Q: What does DFT (PBEsol) give for substitutional Rh on the Mo site in scheelite-type strontium molybdate (doped with 12.5% rhodium)?
A: The net spin moment of the cell is 1 μB and the largest spin moment on one atom is 0.359 μB.

Q: What does HSE06 hybrid DFT give for V8MoW3Ni4 (space group I4/mmm) (remark: doubtful: the cell and its end members may not have kept one structure)?
A: The energy of mixing from V2MoNi and V2WNi in the P4/mmm structure is 0.915 meV/atom.

Q: What does DFT (PBEsol) give for a neutral As self-interstitial in ordered In0.75Al0.25As (space group R3m) (cell size N_atoms = 48) (remark: doubtful: it relaxed to a cell whose proportions differ from the given one's by over 8%)?
A: The net spin moment of the cell is 0.363 μB and the largest spin moment on one atom is 0.049 μB.

Q: What does TASK give for O substituting for F in CuRhF6 (space group P-31c) (8.33% O)?
A: The net spin moment of the cell is 5 μB and the largest spin moment on one atom is 0.900 μB.